Computed values

AM05 predicts that niobium substituting for vanadium in TaV2 Laves phase in Fd-3m, no. 227 (sublattice concentration 1/16) (remark: doubtful: it includes the strain energy of another functional's geometry) has a ΔE_sub of 0.41 eV.
PET-OMat-S (machine-learned potential) predicts that rhodium substituting for cobalt (next to 1 Fe, 4 Sb and 3 Sc) in ScFeCo2Sb2 in Pmn2_1, no. 31 (sublattice concentration 1/8) has a ΔE_sub of -0.58 eV.
r²SCAN+SOC predicts that cadmium substituting for lanthanum in low-temperature orthorhombic lanthanum copper oxide (sublattice concentration 1/8) (remark: doubtful: it includes the strain energy of another functional's geometry) has a ΔE_sub of 6.57 eV.
DFT (r2SCAN) gives tantalum substituting for niobium (site 3 of 3) in Nb7Au in P4/mmm, no. 123 (sublattice concentration 1/28) a ΔE_sub of 0.02 eV.
SevenNet-0 (machine-learned potential) predicts that lanthanum substituting for yttrium (site 2 of 2) in CaY2ZrO6 in R3, no. 146 (sublattice concentration 1/8) has a ΔE_sub of 0.24 eV.
hybrid DFT (HSE06) predicts that Bi substituting for S (site 3 of 4) in RbNbS3 in Cm (1 in 18) (remark: doubtful: it includes the strain energy of another functional's geometry) has a ΔE_sub of 1.67 eV.
hybrid DFT (HSE06) gives nickel substituting for copper (site 1 of 4) in PdAu2Cu4Sn5 in P3m1, no. 156 (sublattice concentration 1/12) (remark: doubtful) a ΔE_sub of -0.59 eV.
DFT (r2SCAN) gives Be substituting for Zn in ZnSnSb2 in I-42d (1 in 8) a ΔE_sub of 0.38 eV.
optB86b-vdW gives bismuth substituting for selenium (site 1 of 4) in ordered Sn0.75Ge0.25Se in Pm, no. 6 (sublattice concentration 1/16) (remark: doubtful: it includes the strain energy of another functional's geometry) a ΔE_sub of 1.59 eV.
DFT (r2SCAN) predicts that mercury substituting for aluminum in aluminium antimonide in F-43m, no. 216 (sublattice concentration 1/27) has a ΔE_sub of 1.32 eV.
PET-OMat-S (machine-learned potential) predicts that palladium substituting for platinum in CoPtCu2 in P4mm, no. 99 (sublattice concentration 1/8) has a ΔE_sub of 0.22 eV.
SevenNet-l3i5+D3(BJ) (machine-learned potential) predicts that F substituting for O (6-fold site) in BaTi2Nb2O6 in Cmmm (1 in 18) has a ΔE_sub of -0.26 eV.